First-principles data

## tetragonal TiRh₄ (space group I4/mmm, #139)
DFT-PBEsol results
electronic density of states near the Fermi level (within about 0.2 eV): 1.237 states/eV per atom
VRH shear modulus G: 92.46 GPa
Hill Young's modulus EH: 247.4 GPa
elastic constant C11: 401.1 GPa
elastic constant C12: 138.5 GPa
elastic constant C13: 208.6 GPa

## monoclinic InAl₃Ga₂N₆ (space group Cm, #8)
DFT-r2SCAN results
E_f: -1.0 eV atom⁻¹

## monoclinic AgCu₃O₂ (space group P2, #3), in the unit cell of InCu₃O₂
DFT-r2SCAN results
lowest zone-center optical phonon frequency (negative if imaginary): 27.30 cm-1

## monoclinic ZrTaAlC (space group Cm, #8)
PET-MAD-S 1.6 (machine-learned potential) results
polycrystalline shear wave velocity: 3.320 km s⁻¹
ΘD (elastic): 437.8 K

## SnGe3 (space group R3m)
optB88-vdW results
electronic density of states near the Fermi level (within about 0.2 eV): 0.069 states/eV per atom

## TaMo5 (space group Cmmm)
DFT-r2SCAN results
cell length a: 4.484 angstrom
lattice parameter b: 9.521 angstrom
lattice parameter c: 4.489 angstrom
mass per unit volume: 11.45 g/cm³
average nearest-neighbor distance: 2.735 angstrom
minimum first-shell coordination distance d_min of Mo: 2.721 angstrom

## tetragonal BaRu₂BP (space group I4mm, #107)
HISS results
electronic density of states near the Fermi level (within about 0.2 eV): 0.078 states/eV per atom

## monoclinic Al₂BNP₂ (space group Cm, #8)
rev-vdW-DF2 results
conduction-band effective mass: 0.32 m_e

## monoclinic Na₂AcYS₄ (space group P2/m, #10), external pressure of 3 GPa
DFT-HSE06 results
theoretical electronic band gap: 3.3 eV

## tetragonal PdCo₈ (space group I4/mmm, #139), +3% equibiaxial strain in (001), other strain components zero
HSEsol results
remark: doubtful: the cells may be in different spin or electronic states, so their differences needn't come from the stated change
electronic density of states near the Fermi level (within about 0.2 eV): 0.219 states/eV per atom
electron spin polarization in an energy window around EF: -19.52 %
largest single-site spin moment (m_max): 2.168 μ_B
strain energy Es: -0.728 meV per atom
average in-plane stress (tensile positive): 4.072 GPa

## Au2In2S3Se (space group C2)
DFT-PBEsol results
remark: doubtful
static dielectric constant ε0: 15

## orthorhombic RuRh₅ (space group Cmmm, #65)
r²SCAN+rVV10 results
electronic density of states near the Fermi level (within about 0.2 eV): 1.067 states/eV per atom

## Ba2SiSe5 (space group Cm)
DFT-PBEsol results
remark: doubtful
average high-frequency dielectric constant: 6.733
polarization-averaged long-wavelength refractive index: 2.595

## orthorhombic GaAl₂As₃ (space group C222, #21)
DFT-r2SCAN results
mass per unit volume: 4.221 g/cm³
average nearest-neighbor distance: 2.456 angstrom
cell length a: 5.676 angstrom
lattice parameter b: 17.03 angstrom
lattice parameter c: 5.674 angstrom
average As-site bond length (4 nearest neighbors): 2.457 angstrom

## cubic H (space group Pa-3, #205), external pressure of 4 GPa
r²SCAN+D3(BJ) results
lowest zone-center optical phonon frequency (negative if imaginary): 156.6 cm-1

## orthorhombic Li₃CoNi₅Ge₃ (space group Imm2, #44)
HISS results
V/N: 11 Å^3/atom

## tetragonal Ag₂Au (space group I4/mmm, #139), +3% equibiaxial strain in (001), other strain components zero
MACE-MPA-0 (machine-learned potential) results
strain energy Es: 17.60 meV per atom
average in-plane stress (tensile positive): 4.737 GPa

## tetragonal LaNbSe₄ (space group I4₁/a, #88)
DFT-r2SCAN results
lowest zone-center optical phonon frequency (negative if imaginary): 35.27 cm-1

## monoclinic Sr₂ZnNAs (space group P2₁/m, #11)
DFT-PBEsol results
conduction-band effective mass: 0.64 m_e

## FeB-type HfSi (space group Pnma, #62)
DFT (LDA) results
E_f: -0.9 eV atom⁻¹
experiment: formation enthalpy -142 kJ/mol (298 K)

## rhombohedral KSr₂O₆I (space group R-3, #148), (11-20)-plane biaxial strain: +1.5%
DFT (LDA) results
remark: doubtful: the cells may differ in a second way, such as a distortion that only some of them made, so their differences needn't come from the stated change
V/N: 15 Å^3/atom

## monoclinic Ag₄InBi₃Sb₄ (space group Pm, #6), in the unit cell of Ag₄InSn₃Sb₄
DFT-HSE06 results
electronic density of states near the Fermi level (within about 0.4 eV): 0.359 states/eV per atom

## Ba2CuZn (space group R3m), at 3 GPa
rev-vdW-DF2 results
V/N: 31 Å^3/atom

## monoclinic Tl₂PbI₃Cl (space group Cm, #8)
DFT-PBEsol results
average distance between I and its 4 nearest neighbours: 3.356 angstrom
average distance between Cl and its 4 nearest neighbours: 3.021 angstrom

## LiAu2SbS4 (space group I-4)
DFT (LDA) results
remark: without LO-TO splitting
highest phonon wavenumber at q = 0 (without LO–TO splitting): 413 cm-1

## tetragonal TiNiCuSi₂ (space group I-4m2, #119)
BLYP results
V/N: 14 Å^3/atom

## tetragonal SrGaInS₄ (space group P4/nbm, #125)
DFT-r2SCAN results
lowest zone-center optical phonon frequency (negative if imaginary): 49.97 cm-1
average high-frequency dielectric constant: 5.015
polarization-averaged long-wavelength refractive index: 2.239
linear birefringence (e-ray index minus o-ray index): 0.270

## chalcopyrite CdSnAs₂, (100)-plane biaxial strain: -1%
PET-OMat-S (machine-learned potential) results
lowest zone-center optical phonon frequency (negative if imaginary): 34.33 cm-1

## orthorhombic CaAlNO (space group Pmc2₁, #26)
DFT (LDA) results
theoretical minimum vertical band gap: 2.281 eV

## TaRuCoZn (space group F-43m)
SevenNet-l3i5 (machine-learned potential) results
E_f: -0.3 eV atom⁻¹

## rhombohedral HfZrGeP (space group R3m, #160)
DFT-PBEsol results
lowest zone-center optical phonon frequency (negative if imaginary): 131.8 cm-1
basal-plane ρe-ph at room temperature: 67.89 μΩ-cm
phonon resistivity ρph parallel to c at room temperature: 43.92 μΩ-cm
e-ph coupling constant: 0.723
average distance an electron travels between collisions at room temperature: 2.343 nm

## orthorhombic CdSiPSb (space group I2₁2₁2₁, #24), in the unit cell of CdSiPAs
B3PW91 results
theoretical electronic band gap: 1.5 eV